Crystal  Symmetry  System  Method  Remark  Result
tetragonal MgHfZr6  P4/mmm  -  r2SCAN meta-GGA  -  cell length a 4.508 Å; c lattice constant 9.009 Å
orthorhombic Ti3Nb3Si4  Amm2  Hf_Ti center (6-fold site), site fraction 1/9  DFT (PBEsol)  -  cell length a 3.463 Å; b-axis length 9.406 Å; c lattice constant 9.404 Å; mean dopant-site bond length (CN = 6) 2.649 Å; relative change in mean atomic volume 1.008 %
tetragonal Rh2NiGa3  P4/mmm  Zn_Ga center (14-fold site), site fraction 1/12  r2SCAN meta-GGA  -  cell length a 3.003 Å; c lattice constant 8.637 Å; mean dopant-site bond length (CN = 14) 2.730 Å; relative change in mean atomic volume -0.240 %
cubic HfCo4Ag  F-43m  Pb_Ag center, site fraction 1/4  r2SCAN meta-GGA  -  cell length a 6.869 Å; mean dopant-site bond length (CN = 16) 2.925 Å; relative change in mean atomic volume 1.740 %
L10 MnAl  -  Cr_Al center, site fraction 1/16  r2SCAN meta-GGA  doubtful  cell length a 2.728 Å; c lattice constant 3.607 Å; mean dopant-site bond length (CN = 12) 2.670 Å; relative change in mean atomic volume 0.113 %
tetragonal CoCr2O4  I41/amd  Ga_Co center, site fraction 1/4  r2SCAN meta-GGA  -  cell length a 5.893 Å; c lattice constant 8.344 Å; mean dopant-site bond length (CN = 4) 1.895 Å; relative change in mean atomic volume 0.479 %
tetragonal Pt3Al  P4/mbm  Zn_Al center, x_Zn = 25%  r2SCAN meta-GGA  -  cell length a 5.473 Å; c lattice constant 7.883 Å; mean dopant-site bond length (CN = 10) 2.689 Å; relative change in mean atomic volume 0.074 %
cubic perovskite BaMoO3  Pm-3m  Se_Mo center, x_Se = 25%  r2SCAN meta-GGA  doubtful: the cell's symmetry or starting geometry may have kept it from a lower structure  cell length a 4.056 Å; mean dopant-site bond length (CN = 6) 2.030 Å; relative change in mean atomic volume 1.265 %
monoclinic PdAu2Sn2Sb2  C2/m  -  r2SCAN meta-GGA  -  cell length a 12.83 Å; b-axis length 4.297 Å; c lattice constant 7.021 Å; volumetric mass density 9.998 g/cm³; mean distance to the closest neighbouring atom 2.735 Å; cell angle beta (conventional cell) 122.6 deg
tetragonal Ru2Al3  I4/mmm  Ni_Al center (next to 9 Al and 5 Ru), site fraction 1/27  r2SCAN meta-GGA  -  cell length a 3.062 Å; c lattice constant 14.34 Å; mean dopant-site bond length (CN = 14) 2.744 Å; relative change in mean atomic volume -0.561 %
tetragonal BaSr3Sb2O  I4mm  N_O center, site fraction 1/5  r2SCAN meta-GGA  -  cell length a 5.041 Å; c lattice constant 17.76 Å; mean dopant-site bond length (CN = 5) 2.534 Å; relative change in mean atomic volume 0.437 %
MoTlOCl4  -  N substituting for O in a sheet, 1 in 4  HSE06 hybrid DFT  -  cell length a 4.214 Å; b-axis length 7.388 Å; vertical distance between the top and bottom atoms 3.274 Å; mean dopant–nearest-neighbour distance 1.632 Å; areal strain based on area per atom -0.800 %
Au3Cu2  R-3m  Ag substituting for Au (next to 9 Au and 3 Cu), 1 in 21  r2SCAN meta-GGA  -  cell length a 2.864 Å; c lattice constant 32.53 Å; mean dopant-site bond length (CN = 12) 2.837 Å; relative change in mean atomic volume -0.072 %
trigonal Hf10Ga6N  P-31m  -  r2SCAN meta-GGA  -  cell length a 7.939 Å; c lattice constant 5.662 Å; volumetric mass density 11.91 g/cm³; mean distance to the closest neighbouring atom 2.581 Å; shortest interatomic distance 2.305 Å
trigonal GaAl2PSb2  P3m1  Ge_P center (next to 3 Al and 1 Ga), site fraction 1/6  r2SCAN meta-GGA  -  cell length a 4.190 Å; c lattice constant 20.71 Å; mean dopant-site bond length (CN = 4) 2.497 Å; relative change in mean atomic volume 0.560 %
orthorhombic GaAl5As3Sb3  Pmm2  Se_Sb center (site 1 of 3), site fraction 1/6  r2SCAN meta-GGA  -  cell length a 4.165 Å; b-axis length 4.159 Å; c lattice constant 17.68 Å; mean dopant-site bond length (CN = 4) 2.570 Å; relative change in mean atomic volume -1.629 %